Simulation summary

Al2Ti7O15 (space group P-1, No. 2)
functional: r2SCAN+U
K0: 212 GPa

LaCo3Cr4O12 (space group Im-3, No. 204)
functional: r2SCAN+U
K0: 221 GPa

YPd2Sn (space group Fm-3m)
functional: r2SCAN meta-GGA
K0: 118 GPa

DyCo4B4 (space group P42/nmc)
functional: r2SCAN meta-GGA
K0: 237 GPa

BiVO4 (space group Cmcm)
functional: r2SCAN meta-GGA
K0: 61 GPa
measured: BiVO4 (C2/c): bulk modulus = 150 GPa

brownmillerite Ca2MnAlO5
functional: r2SCAN+U
K0: 138 GPa

CoP2O7 (space group P-1, No. 2)
functional: r2SCAN+U
K0: 80 GPa

LiCaN (space group Pnma, No. 62)
functional: r2SCAN meta-GGA
K0: 75 GPa

PdPtSe4 (space group P2/m, No. 10)
functional: r2SCAN+rVV10
K0: 57 GPa

Rh4CuGa3 (space group R-3m, No. 166)
functional: r2SCAN meta-GGA
K0: 213 GPa

Ti4CoBi2 (space group I4/mcm, No. 140)
functional: r2SCAN meta-GGA
K0: 87 GPa

WO3 (tungsten trioxide) (space group P2_1/c, No. 14)
functional: r2SCAN meta-GGA
K0: 47 GPa

CuInF6 (space group R-3)
functional: r2SCAN meta-GGA
K0: 38 GPa

Sc2MnAl3 (space group R-3m, No. 166)
functional: r2SCAN meta-GGA
K0: 90 GPa

C12H16AuNS (space group P-1, No. 2)
functional: r2SCAN+rVV10
K0: 11 GPa

HfZrCuSi4 (space group Cmcm, No. 63)
functional: r2SCAN meta-GGA
K0: 137 GPa

CaY2MgAu4 (space group R-3m)
functional: r2SCAN meta-GGA
K0: 82 GPa

Ca2MnO4 (space group I41/acd)
functional: r2SCAN+U
K0: 156 GPa

Nb2Co2InSb (space group I-42d, No. 122)
functional: r2SCAN meta-GGA
K0: 167 GPa

FeRh3 (space group P63/mmc)
functional: r2SCAN meta-GGA
K0: 243 GPa

MgZr2 (space group C2/m, No. 12)
functional: r2SCAN meta-GGA
K0: 73 GPa

HfNb2Fe (space group Cmcm, No. 63)
functional: r2SCAN meta-GGA
K0: 153 GPa

BaYGe4N7 (space group P6_3mc, No. 186)
functional: r2SCAN meta-GGA
K0: 157 GPa

Zr4RhZn3 (space group P4/mmm, No. 123)
functional: r2SCAN meta-GGA
K0: 126 GPa